First-principles data

transition-state theory on HSE06-D3(BJ)//r²SCAN+rVV10 predicts that the reaction PH3(g) → PH2* + H* (dissociative adsorption; PH2 goes to the Ge rest atom and H to the Ge adatom) at an adatom and the nearest rest atom (bare Ge and bare Ge) on 2×2 adatom structure of clean Ge(111) (surface cell area 1.66 nm²) (remark: r2SCAN+rVV10 missed its lab check on barriers) has a common logarithm of the barrier-crossing frequency per free site, in s⁻¹, from the gas at 1 Torr and 300 °C of 2.3, a common logarithm of the barrier-crossing frequency per free site, in s⁻¹, from the gas at 1 Torr and 400 °C of 2.3, a common logarithm of the barrier-crossing frequency per free site, in s⁻¹, from the gas at 1 Torr and 500 °C of 2.3, a log10 of the rate constant in s⁻¹ from the adsorbed state at 300 °C of 9.5, a log10 of the rate constant in s⁻¹ from the adsorbed state at 400 °C of 9.9 and a log10 of the rate constant in s⁻¹ from the adsorbed state at 500 °C of 10.2. transition-state theory on RPBE//r²SCAN+rVV10 gives the etch step (*O)2SiF2 + CHF3(g) → (*O)SiF3 + *OCHF2 (CHF3 breaking the Si-O back bond; once the site has reacted with 1 HF) on F/α-cristobalite SiO2(101) at a coverage of 4.9 nm⁻² (1.63 nm² supercell) (remark: r2SCAN+rVV10 missed its lab check on barriers) a log10 of the elementary-step rate per free surface site in s⁻¹ from the gas at p = 1 Torr and T = 25 °C of -52.2, a log10 of the elementary-step rate per free surface site in s⁻¹ from the gas at p = 1 Torr and T = 250 °C of -29.2 and a log10 of the elementary-step rate per free surface site in s⁻¹ from the gas at p = 1 Torr and T = 600 °C of -16.7. transition-state theory on rev-vdW-DF2//r²SCAN+rVV10 gives the reaction SiHCl(g) + H* → SiH2Cl* (insertion in a surface bond) at a surface Ge atom next to Si on Si(001)-(2×1):H (surface cell area 2.36 nm²) (remark: not checked against measurements; a lower path may exist) a common logarithm of the barrier-crossing frequency per free site, in s⁻¹, from the gas at 1 Torr and 600 °C of 4.5, a common logarithm of the barrier-crossing frequency per free site, in s⁻¹, from the gas at 1 Torr and 800 °C of 4.1, a common logarithm of the barrier-crossing frequency per free site, in s⁻¹, from the gas at 1 Torr and 1000 °C of 3.8, a log10 of the rate constant in s⁻¹ from the adsorbed state at 400 °C of 10.5, a log10 of the rate constant in s⁻¹ from the adsorbed state at 600 °C of 11.0 and a log10 of the rate constant in s⁻¹ from the adsorbed state at 800 °C of 11.4. transition-state theory on rev-vdW-DF2//r²SCAN+rVV10 gives the reaction N-SiCl3* + NH3 → N-SiCl2(NH2)* + HCl (co-reactant's ligand exchange; following N-H* + SiCl4 → N-SiCl3* + HCl; the grafted Si is bonded to one NH of the surface) on β-Si3N4(0001) with 6.0 NH2 and 6.0 NH per nm² (1.50 nm² cell) (remark: r2SCAN+rVV10 missed its lab check on barriers; the products lie above the transition state) a common logarithm of the barrier-crossing frequency per free site, in s⁻¹, from the gas at 1 Torr and 100 °C of -1.2, a common logarithm of the barrier-crossing frequency per free site, in s⁻¹, from the gas at 1 Torr and 200 °C of -0.7, a common logarithm of the barrier-crossing frequency per free site, in s⁻¹, from the gas at 1 Torr and 300 °C of -0.3 and a common logarithm of the barrier-crossing frequency per free site, in s⁻¹, from the gas at 1 Torr and 400 °C of -0.1. transition-state theory on RPBE//r²SCAN+rVV10 predicts that the reaction N-H* + MoO2Cl2 → N-MoO2Cl* + HCl (first ligand exchange) on aminated monoclinic HfO2(001), with 3.8 bridging NH2 and 3.8 bridging OH per nm² (1.06 nm² cell) (remark: r2SCAN+rVV10 missed its lab check on barriers; a higher saddle may lie on the way; a lower path may exist; the products lie above the transition state) has a common logarithm of the barrier-crossing frequency per free site, in s⁻¹, from the gas at 1 Torr and 300 °C of -9.4 and a common logarithm of the barrier-crossing frequency per free site, in s⁻¹, from the gas at 1 Torr and 400 °C of -7.8. transition-state theory on ωB97M-V//r²SCAN+rVV10 with a CCSD(T) cluster correction predicts that the etch step (*Si)3SiH + CF2(g) → (*Si)2SiH-CF2-*Si (CF2 inserting into the Si-Si back bond) on (111) surface of silicon with one H atop every top-layer Si atom (surface unit cell of 1.15 nm²) (remark: r2SCAN+rVV10 missed its lab check on barriers) has a log10 of the gas-surface reaction rate per open site in s⁻¹ at 1 Torr and 25 °C, gas phase as the initial state of -15.6, a log10 of the gas-surface reaction rate per open site in s⁻¹ at 1 Torr and 250 °C, gas phase as the initial state of -8.5, a log10 of the gas-surface reaction rate per open site in s⁻¹ at 1 Torr and 600 °C, gas phase as the initial state of -4.6 and a log10 of the rate constant (s⁻¹) from the adsorbed state at 25 °C of -7.2. transition-state theory on rev-vdW-DF2//r²SCAN+rVV10 predicts that the reaction Ga(CH3)3(g) + H* → Ga(CH3)2* + CH4(g) (exchange with a surface group; the molecule's C atom bonds to the surface group's H atom, and the rest of the molecule stays on the surface) at a surface Ga atom on H-covered GaN(0001) (H on three top atoms in four, 1.05 nm² cell) (remark: not checked against measurements; other bonds change too) has a common logarithm of the barrier-crossing frequency per free site, in s⁻¹, from the gas at 1 Torr and 700 °C of -5.4, a common logarithm of the barrier-crossing frequency per free site, in s⁻¹, from the gas at 1 Torr and 900 °C of -4.4 and a common logarithm of the barrier-crossing frequency per free site, in s⁻¹, from the gas at 1 Torr and 1100 °C of -3.7. transition-state theory on RPBE//r²SCAN+rVV10 gives the reaction AsH3(g) → AsH2* + H* (dissociative adsorption) at the two atoms of one dimer (bare Si and bare Si) on clean Si0.75Ge0.25(001)-(2×1) surface (surface cell area 2.41 nm²) (remark: r2SCAN+rVV10 missed its lab check on barriers; one random arrangement of the alloy) a common logarithm of the barrier-crossing frequency per free site, in s⁻¹, from the gas at 1 Torr and 400 °C of 0.8, a common logarithm of the barrier-crossing frequency per free site, in s⁻¹, from the gas at 1 Torr and 600 °C of 1.2, a common logarithm of the barrier-crossing frequency per free site, in s⁻¹, from the gas at 1 Torr and 800 °C of 1.5, a common logarithm of the barrier-crossing frequency per free site, in s⁻¹, from the gas at 1 Torr and 1000 °C of 1.8, a log10 of the rate constant in s⁻¹ from the adsorbed state at 400 °C of 8.8 and a log10 of the rate constant in s⁻¹ from the adsorbed state at 600 °C of 9.6.